Compound	Case	Functional	Remark	Bader charge of one Ge atom 3.7 Å from the defect center (higher value of the 2 types at that distance) [e]	2-atom average of the Ge net atomic charge (Bader) at 3.9 Å from the defect center [e]	net atomic charge from Bader analysis for one Ge atom 4.0 Å from the center of the defect [e]	net atomic charge from Bader analysis for one Ge atom 4.1 Å from the center of the defect [e]
germanium	C(i), at the experimental lattice parameters, charge state 0	r2SCAN	the ground state's spin is unsure	0.04	-0.02	0.00	0.01